{"compound": "InAuSn8", "space_group": "C222", "method": "DFT (LDA)", "remark": "doubtful: the cell and its end members may not have kept one structure", "mixing enthalpy with respect to Ccce AuSn4 and Ccce InSn4 [meV atom⁻¹]": -2.219}